compound & system & functional & remark & result \\
\hline
aqueous-phase rupture of the Zr–N linkage in Zr(OH)$_3$-NHZr(OH)$_3$, a molecular model of surface-oxidised zirconium nitride, by HF together with H$_3$O⁺ & reactants plus 3 explicit H2O, preformed etchant complex conc. 1 M, incoming group attaches to the metal first & ωB97M-V/SMD//B3LYP-D4 & this method missed its lab check; includes the metal's uptake of water; the metal may hold too few waters; forms with a further bridge, which can be much lower, were left out & Gibbs energy change ΔG for forming the prereaction complex from the separated reactants at 25 °C -206.7 kJ/mol; relative Gibbs energy of TS2 at 25 °C (Zr-N cleavage and 2 H transfers, separated reactants set to zero) -197.3 kJ/mol; G(product complex) − G(separated reactants) at 25 °C -321.9 kJ/mol \\
reaction of F⁻ with SiH$_3$-SiH$_3$ in water breaking the Si-Si bond (cluster model of Si) & associative attack at 1 molar etchant, with 6 more water molecules included explicitly & LC-ωPBE-D3(BJ)/SMD//B3LYP-D4 & this method missed its lab check & Gibbs energy change ΔG for forming the prereaction complex from the separated reactants at 25 °C 18.4 kJ/mol; ΔG‡(TS1) vs. separated reactants (Si–F formation, 25 °C) 59.2 kJ/mol; free energy of intermediate 1 (adduct) at 25 °C with respect to the separated reactants 54.0 kJ/mol; Gibbs free energy of the second intermediate (bond cleaved, new group on the central atom) relative to the separated reactants at 25 °C 102.2 kJ/mol; G(Int3) − G(separated reactants) at 25 °C (Int3: bond cleaved, new group on the centre) 98.8 kJ/mol; G(product complex) − G(separated reactants) at 25 °C -35.3 kJ/mol \\
the aqueous cleavage of the Si-Cl bond of Si(SiH3)3-Cl (a cluster model of silicon after a halogen's etch) by HF & 2 further explicit waters, etchant at 1 mol/L, associative path & DLPNO-CCSD(T)/CBS//B3LYP-D4 plus ωB97M-V/SMD solvation & this method missed its lab check & Gibbs energy change ΔG for forming the prereaction complex from the separated reactants at 25 °C 35.9 kJ/mol; Gibbs free energy of the first transition state (Si-F bond formation and H transfer) relative to the separated reactants at 25 °C 48.6 kJ/mol; Gibbs free energy of the intermediate (adduct) relative to the separated reactants at 25 °C 41.9 kJ/mol; free-energy change from the separated reactants to the second transition state (Si–Cl bond scission accompanied by hydrogen transfer) at 25 °C 76.0 kJ/mol; G(product complex) − G(separated reactants) at 25 °C 22.1 kJ/mol \\
the aqueous cleavage of the Ta-O bond of TaO(OH)2-OTaO(OH)2 (a cluster model of Ta2O5) by HF2⁻ & 4 further explicit waters, etchant at 1 mol/L, a path on which the metal first binds the new group & PBE0-D3(BJ)/SMD//B3LYP-D4 & this method missed its lab check; includes the metal's uptake of water; the metal may hold too few waters; forms with a further bridge, which can be much lower, were left out & Gibbs energy change ΔG for forming the prereaction complex from the separated reactants at 25 °C -76.2 kJ/mol; ΔG‡(TS1) vs. separated reactants (Ta–F formation, 25 °C) -48.8 kJ/mol; Gibbs free energy of the first intermediate (bond intact, new non-water ligand on the metal) relative to the separated reactants at 25 °C -105.7 kJ/mol; ΔG of the second intermediate vs. separated reactants (bond intact, new ligand other than H2O on the metal, 25 °C) -129.9 kJ/mol; TS3 Gibbs energy vs. free reactants (2 H transfers, 25 °C) -87.0 kJ/mol; Gibbs free energy of the third intermediate (bond intact, new non-water ligand on the metal) relative to the separated reactants at 25 °C -105.2 kJ/mol \\
F⁻-induced scission of the Sn–O bond of SnF$_3$-OSi(OH)$_3$ (a model cluster for Sn silicate) in water & extra explicit waters: 3, etchant: 1 M, path: new group binds to the metal first & ωB97M-V/C-PCM//B3LYP-D4 & this method missed its lab check; includes the metal's uptake of water; the metal may hold too few waters; forms with a further bridge, which can be much lower, were left out & Gibbs energy change ΔG for forming the prereaction complex from the separated reactants at 25 °C -164.5 kJ/mol; ΔG‡(TS1) relative to separated reactants (Sn–F formation + 2 H transfers, 25 °C) -108.0 kJ/mol; Gibbs free energy of the first intermediate (bond intact, new non-water ligand on the metal) relative to the separated reactants at 25 °C -187.9 kJ/mol; relative free energy of the second transition structure (H transfer) at 25 °C, with the sum of the isolated reactants set to zero -152.8 kJ/mol; ΔG of the second intermediate vs. separated reactants (bond intact, new ligand other than H2O on the metal, 25 °C) -166.5 kJ/mol; G(product complex) − G(separated reactants) at 25 °C -172.9 kJ/mol \\
the aqueous cleavage of the Si-Sb bond of SiH2(OH)-SbH2 (a cluster model of antimony-doped silicon) by HF with H3O⁺ & 3 further explicit waters, etchant at 1 mol/L, its parts already together, associative path & ωB97M-V/C-PCM//B3LYP-D4 & this method missed its lab check & Gibbs energy change ΔG for forming the prereaction complex from the separated reactants at 25 °C 24.6 kJ/mol; Gibbs free energy of the first transition state (Si-F bond formation and H transfer) relative to the separated reactants at 25 °C 81.8 kJ/mol; Gibbs free energy of the intermediate (adduct) relative to the separated reactants at 25 °C 79.8 kJ/mol; free-energy change from the separated reactants to the second transition state (Si–Sb bond scission accompanied by hydrogen transfer) at 25 °C 86.6 kJ/mol; G(product complex) − G(separated reactants) at 25 °C -71.4 kJ/mol \\
the aqueous cleavage of the Si-O bond of SiF3-OSi(OH)3 (a cluster model of SiO2) by OH⁻ & 6 further explicit waters, etchant at 1 mol/L, associative path & ωB97M-V/SMD//B3LYP-D4 & this method missed its lab check & Gibbs energy change ΔG for forming the prereaction complex from the separated reactants at 25 °C -29.1 kJ/mol; ΔG‡(TS1) vs. separated reactants (Si–O formation, 25 °C) -28.1 kJ/mol; free energy of intermediate 1 (adduct) at 25 °C with respect to the separated reactants -39.6 kJ/mol; G$_{rel}$ of the 2nd TS (2 H transfers, T = 25 °C, zero at isolated reactants) -35.0 kJ/mol; ΔG(IM2) relative to isolated reactants (adduct, T = 25 °C) -91.9 kJ/mol; Gibbs free energy of TS3 (Si-O bond formation) relative to the separated reactants at 25 °C -62.0 kJ/mol \\
aqueous cleavage of the Ge-O bond of Ge(GeH3)(OH)2-OGeH3 (a cluster model of germanium's native oxide) by HF with H3O⁺ & 3 more waters included explicitly, 1 mol dm⁻³ etchant with its components already associated, proceeds associatively & PBE0-D3(BJ)/SMD//B3LYP-D4 & this method missed its lab check & Gibbs energy change ΔG for forming the prereaction complex from the separated reactants at 25 °C 11.3 kJ/mol; Gibbs free energy of the first transition state (Ge-F bond formation and H transfer) relative to the separated reactants at 25 °C 28.0 kJ/mol; free energy of intermediate 1 (adduct) at 25 °C with respect to the separated reactants 6.3 kJ/mol; relative free energy of the second transition structure (H transfer) at 25 °C, with the sum of the isolated reactants set to zero 14.4 kJ/mol; ΔG(IM2) relative to isolated reactants (adduct, T = 25 °C) 17.6 kJ/mol; free energy of the third transition state (Ge-O bond breaking) with respect to the isolated reactants at 25 °C 20.1 kJ/mol \\
the aqueous oxidation of the Ge-Si bond of Ge(SiH3)2(OH)-SiH3 (a cluster model of SiGe) by ClO⁻ & 3 further explicit waters, etchant at 1 mol/L, multistep oxidation & PBE0-D3(BJ)/SMD//B3LYP-D4 & this method missed its lab check & Gibbs energy change ΔG for forming the prereaction complex from the separated reactants at 25 °C 17.7 kJ/mol; ΔG‡(TS1) vs. separated reactants (Si–O formation, 25 °C) 39.1 kJ/mol; free energy of the intermediate before bond cleavage with respect to the isolated reactants at 25 °C 28.6 kJ/mol; Gibbs energy of the second transition state relative to the separated reactants (Ge-O forms, Ge-Si breaks and O-Cl breaks, 25 °C) 32.3 kJ/mol; G(product complex) − G(separated reactants) at 25 °C -383.3 kJ/mol \\
OH⁻-mediated Ta–O bond scission in the Ta$_2$O$_5$ model cluster TaO(OH)$_2$-OTaO(OH)$_2$ in water & 2 additional explicit water molecules, 1 M etchant, hydrolysis & PBE0-D3(BJ)/SMD//B3LYP-D4 & this method missed its lab check; includes the metal's uptake of water; the metal may hold too few waters; forms with a further bridge, which can be much lower, were left out & Gibbs energy change ΔG for forming the prereaction complex from the separated reactants at 25 °C -104.2 kJ/mol; G(product complex) − G(separated reactants) at 25 °C -62.4 kJ/mol \\
rupture of the Si–N bond of Si(NHSiH$_3$)$_2$(NH$_2$)-NH$_2$ (a molecular model of silicon nitride) by the HF$_2$⁻ anion together with the NH$_4$⁺ cation in water & 3 more waters included explicitly, 1 mol dm⁻³ etchant with its components already associated, proceeds associatively & r²SCAN-D4/SMD//B3LYP-D4 & this method missed its lab check & Gibbs energy change ΔG for forming the prereaction complex from the separated reactants at 25 °C 4.4 kJ/mol; ΔG‡(TS1) vs. separated reactants (Si–F formation, 25 °C) 18.2 kJ/mol; Gibbs free energy of the intermediate (adduct) relative to the separated reactants at 25 °C -40.6 kJ/mol; ΔG of TS2 vs. separated reactants (Si–N cleavage, 25 °C) -14.8 kJ/mol; G(product complex) − G(separated reactants) at 25 °C -77.8 kJ/mol \\
cleavage by aqueous F⁻ of the Si-N bond of SiF$_2$-NH in the ring SiF$_2$NH(SiH$_2$NH), a cluster model for silicon nitride & associative attack at 1 molar etchant, with 3 more water molecules included explicitly & DLPNO-CCSD(T)/CBS//B3LYP-D4 plus ωB97M-V/SMD solvation & this method missed its lab check & Gibbs energy change ΔG for forming the prereaction complex from the separated reactants at 25 °C 31.6 kJ/mol; ΔG‡(TS1) vs. separated reactants (Si–F formation, 25 °C) 33.8 kJ/mol; free energy of intermediate 1 (adduct) at 25 °C with respect to the separated reactants -12.7 kJ/mol; relative free energy of the second transition structure (H transfer) at 25 °C, with the sum of the isolated reactants set to zero 9.0 kJ/mol; ΔG(IM2) relative to isolated reactants (adduct, T = 25 °C) -1.3 kJ/mol; Gibbs energy of the third reaction intermediate (adduct) minus the summed Gibbs energies of the individual reactants at 25 °C -1.8 kJ/mol \\